DFT results

Sn at the (10-12)[1-210] symmetric tilt grain boundary in hcp Ru, one solute atom per 0.69 nm²
functional: r2SCAN
remark: not checked against measurements
E_seg^FS (substitutional site in bulk Ru → as-cleaved surface site, negative = bound): -1.45 eV